[r²SCAN ΔSCF on r²SCAN+rVV10 geometries] bare TiN(100), C atom (in C4F5; bonded to 2 C and F) of reacted hexafluorobutadiene (split into C4F5 (on Ti) and F (on Ti)), coverage 0.86 per nm² (remark: not checked against measurements; other products may be lower): core-level C 1s binding-energy shift (relative to C bonded to 2 C and F in gaseous C4F6, after adding the adsorbate-free surface's work function) = -4.03 eV, initial-state part of the C 1s shift (relative to C bonded to 2 C and F in gaseous C4F6, after adding the adsorbate-free surface's work function) = -1.68 eV, final-state (screening) part of the C 1s shift (relative to C bonded to 2 C and F in gaseous C4F6, after adding the adsorbate-free surface's work function) = -2.35 eV
[HSE06 ΔSCF on r²SCAN+rVV10 geometries] SiO2 (amorphous, 4.1 surface OH per nm²), C atom (in C2H4O; bonded to H, O and C, and to O of the surface) of reacted MeCHO (inserted into a surface Si-O bond), coverage 0.69 per nm² (remark: not checked against measurements; one small patch, and a learned potential made the glass; the surface is metastable, as it has a lower form; other products may be lower): core-level C 1s binding-energy shift (relative to C bonded to H, O and C in gaseous MeCHO) = 0.06 eV